At the transition-state theory on HSE06-D3(BJ)//r2SCAN+rVV10 level, the reaction Mo(CO)6 → Mo(CO)5* + CO at a full inhibitor layer of HCOOH (bound by HCOOH + NH2* → CHO2* + NH3; 4.3 per nm²) on amorphous Si3N4 with 4.3 NH2 and 4.3 NH per nm² (1.16 nm² cell, gas at 10 Pa) (remark: not checked against measurements; an unconfirmed saddle; its edge-sharing tetrahedra may be unusually reactive; one patch of a glass that a learned potential made; the separated products may be too high; the slab has a lower form; with estimated vibrations) shows a log10(r_net / s⁻¹) per site at 150 °C, competing reactions neglected of -9.3, a log10(r_net / s⁻¹) per site at 250 °C, competing reactions neglected of -7.5 and a log10(r_net / s⁻¹) per site at 350 °C, competing reactions neglected of -6.3.
According to transition-state theory on optB88-vdW//r2SCAN+rVV10, the reaction Ru(tmm)(CO)3 → Ru(tmm)(CO)2* + CO (Ru(tmm)(CO)3 = tricarbonyl(trimethylenemethane)ruthenium) at a full inhibitor layer of (dimethylamino)trimethylsilane (bound by SiMe3(NMe2) + H* → SiC3H9* + C2H7N; 2.8 per nm²) on OH-covered Cu₂O(100) (5.6 bridging OH per nm²), a model for native Cu oxide (surface cell area 1.43 nm², p = 10 Pa) (remark: not checked against measurements; from a constrained structure, not a true saddle; the final products' energy is unknown; with estimated vibrations) has a log10(r_net / s⁻¹) per site at 150 °C, competing reactions neglected of -42.9, a log10(r_net / s⁻¹) per site at 250 °C, competing reactions neglected of -34.9 and a log10(r_net / s⁻¹) per site at 350 °C, competing reactions neglected of -29.5.
At the transition-state theory on ωB97M-V//r2SCAN+rVV10 level, the reaction MoH(C5H5)2* + H2 → MoH2(C5H5)2* + H* (with that H on an atom that held the fragment) on amorphous SiO2 with 4.1 OH per nm², carrying the product of O-H* + MoCp2H2 → O-MoH(C5H5)2* + H2 (surface cell area 1.45 nm², p = 10 Pa) (remark: not checked against measurements; a by-product's leaving isn't counted; a product has no bond to the surface, and might desorb; an approximate top, which may be no true saddle; one patch of a glass that a learned potential made; other bonds change too; the precursor's own reaction is doubtful; the product can fall back, so it assumes a further step that takes 1 s; the slab has a lower form) shows a log10(r_net / s⁻¹) per site at 150 °C, competing reactions neglected of -10.7, a log10(r_net / s⁻¹) per site at 250 °C, competing reactions neglected of -9.0, a log10(r_net / s⁻¹) per site at 350 °C, competing reactions neglected of -9.2 and a log10(r_net / s⁻¹) per site at 450 °C, competing reactions neglected of -9.5.
At the transition-state theory on optB88-vdW//r2SCAN+rVV10 level, the reaction Ru(tmm)(CO)3 → Ru(tmm)(CO)2* + CO* (Ru(tmm)(CO)3 = tricarbonyl(trimethylenemethane)ruthenium) at a full inhibitor layer of benzotriazole (bound by benzotriazole → C6H4N3* + ½ H2; 4.7 per nm²), less one molecule per cell, on clean Cu(111) (surface cell area 1.48 nm², p = 10 Pa) (remark: not checked against measurements; the inhibitors move aside, over an unknown barrier; the product can fall back, so it assumes a further step that takes 1 s; with estimated vibrations) shows a log10(r_net / s⁻¹) per site at 150 °C, competing reactions neglected of -34.2, a log10(r_net / s⁻¹) per site at 250 °C, competing reactions neglected of -30.2 and a log10(r_net / s⁻¹) per site at 350 °C, competing reactions neglected of -27.4.
At the transition-state theory on rev-vdW-DF2//r2SCAN+rVV10 level, the reaction [C2H3O2]* + Ru(chd)(CO)3 → [C2H3O2]Ru(chd)(CO)2* + CO (Ru(chd)(CO)3 = tricarbonyl(1,3-cyclohexadiene)ruthenium) at a full inhibitor layer of acetic acid (bound by AcOH → C2H3O2* + ½ H2; 7.6 per nm²) on clean Ru(0001) (surface cell area 1.57 nm², p = 10 Pa) (remark: not checked against measurements; an unconfirmed saddle; with estimated vibrations) shows a log10(r_net / s⁻¹) per site at 150 °C, competing reactions neglected of -27.2, a log10(r_net / s⁻¹) per site at 250 °C, competing reactions neglected of -22.8 and a log10(r_net / s⁻¹) per site at 350 °C, competing reactions neglected of -19.8.
According to transition-state theory on optB88-vdW//r2SCAN+rVV10, the reaction [C4H9O3P]H* + HfCl4 → [C4H9O3P]HfCl3* + HCl at a full inhibitor layer of butylphosphonic acid (bound by BuPO3H2 + OH* → PC4H10O3* + H2O; 5.4 per nm²), less one molecule per cell, on a-Al₂O₃ with an OH site density of 7.2 sites/nm² (surface cell area 1.11 nm², p = 10 Pa) (remark: not checked against measurements; a chelated product may be lower; one patch of a glass that a learned potential made; the reference layer relaxed to a lower form; the slab has a lower form; with estimated vibrations) has a log10(r_net / s⁻¹) per site at 150 °C, competing reactions neglected of 3.3, a log10(r_net / s⁻¹) per site at 250 °C, competing reactions neglected of 2.6 and a log10(r_net / s⁻¹) per site at 350 °C, competing reactions neglected of 2.1.
According to transition-state theory on optB88-vdW//r2SCAN+rVV10, the reaction RuO4 → Ru* + O* + O* + O* + O* (in which further bonds part too) on clean TiSi₂(001) with the C54 structure (surface cell area 1.57 nm², p = 10 Pa) (remark: r2SCAN+rVV10 missed its lab check on sticking probabilities; a higher saddle may lie on the way; a lower path may exist; includes a rearrangement of the surface; other bonds change too; the adsorbed molecule has a nearly broken bond; the slab has a lower form) has a log10(r_net / s⁻¹) per site at 150 °C, competing reactions neglected of 4.3, a log10(r_net / s⁻¹) per site at 250 °C, competing reactions neglected of 4.3, a log10(r_net / s⁻¹) per site at 350 °C, competing reactions neglected of 4.2 and a log10(r_net / s⁻¹) per site at 450 °C, competing reactions neglected of 4.2.
According to transition-state theory on optB88-vdW//r2SCAN+rVV10, the reaction OH* + CF3C2H4SH → C3H4F3S* + H2O on a-HfO₂ with an OH site density of 6.7 sites/nm² (surface cell area 1.19 nm², p = 10 Pa) (remark: r2SCAN+rVV10 missed its lab check on sticking probabilities; one patch of a glass that a learned potential made; the product can fall back, so it assumes a further step that takes 1 s; with estimated vibrations) has a log10(r_net / s⁻¹) per site at 150 °C, competing reactions neglected of -3.7, a log10(r_net / s⁻¹) per site at 250 °C, competing reactions neglected of -3.5, a log10(r_net / s⁻¹) per site at 350 °C, competing reactions neglected of -2.5 and a log10(r_net / s⁻¹) per site at 450 °C, competing reactions neglected of -1.8.
According to transition-state theory on optB88-vdW//r2SCAN+rVV10, the reaction C5H7O2* + H2O → Hacac + OH* at a full inhibitor layer of acetylacetone (enol) (bound by Hacac → C5H7O2* + ½ H2; 2.7 per nm²) on clean W(110) (surface cell area 1.48 nm², p = 10 Pa) (remark: r2SCAN+rVV10 missed its lab check on layers' densities and losses; the loss may only thin the layer) has a log10(r_net / s⁻¹) per site at 150 °C, competing reactions neglected of -16.8, a log10(r_net / s⁻¹) per site at 250 °C, competing reactions neglected of -11.9, a log10(r_net / s⁻¹) per site at 350 °C, competing reactions neglected of -8.6 and a log10(r_net / s⁻¹) per site at 450 °C, competing reactions neglected of -6.2.
According to transition-state theory on optB88-vdW//r2SCAN+rVV10, the reaction [C6H5N]H* + Hf(NMe2)4 → [C6H5N]Hf(NMe2)3* + HNMe2 (Hf(NMe2)4 = tetrakis(dimethylamido)hafnium) at a full inhibitor layer of aniline (bound by aniline + OH* → C6H6N* + H2O; 3.9 per nm²) on a-Ta₂O₅ with an OH site density of 4.7 sites/nm² (surface cell area 1.27 nm², p = 10 Pa) (remark: not checked against measurements; from a constrained structure, not a true saddle; one patch of a glass that a learned potential made; the slab has a lower form; with estimated vibrations) has a log10(r_net / s⁻¹) per site at 150 °C, competing reactions neglected of -15.3, a log10(r_net / s⁻¹) per site at 250 °C, competing reactions neglected of -13.7 and a log10(r_net / s⁻¹) per site at 350 °C, competing reactions neglected of -12.6.
At the transition-state theory on rev-vdW-DF2//r2SCAN+rVV10 level, the reaction [C5H9O2]* + Ru(EtCp)2 → EtCp* + [C5H9O2]Ru(EtCp)* (Ru(EtCp)2 = bis(ethylcyclopentadienyl)ruthenium) at a full inhibitor layer of pivalic acid (bound by tBuCOOH → C5H9O2* + ½ H2; 3.9 per nm²), less one molecule per cell, on clean TiN(100) surface (surface cell area 1.78 nm², p = 10 Pa) (remark: not checked against measurements; a lower path may exist; a structure isn't fully relaxed; from a constrained structure, not a true saddle; its electronic state is in doubt; the final products' energy is unknown; with estimated vibrations) shows a log10(r_net / s⁻¹) per site at 150 °C, competing reactions neglected of -84.4, a log10(r_net / s⁻¹) per site at 250 °C, competing reactions neglected of -68.5 and a log10(r_net / s⁻¹) per site at 350 °C, competing reactions neglected of -57.6.
According to transition-state theory on rev-vdW-DF2//r2SCAN+rVV10, the reaction MoOCl3* + H2 → MoHCl3(OH)* on AlN(0001), with NH2 on three in four of the top Al atoms and NH3 on the rest, carrying the product of N-H* + MoOCl4 → N-MoOCl3* + HCl (1.00 nm² cell, gas at 10 Pa) (remark: not checked against measurements; the polar slab has an unscreened field; the precursor's own reaction is doubtful; the product can fall back, so it assumes a further step that takes 1 s; the reference surface relaxed to a lower form; with estimated vibrations) has a log10(r_net / s⁻¹) per site at 150 °C, competing reactions neglected of -20.7, a log10(r_net / s⁻¹) per site at 250 °C, competing reactions neglected of -18.5, a log10(r_net / s⁻¹) per site at 350 °C, competing reactions neglected of -17.4 and a log10(r_net / s⁻¹) per site at 450 °C, competing reactions neglected of -16.6.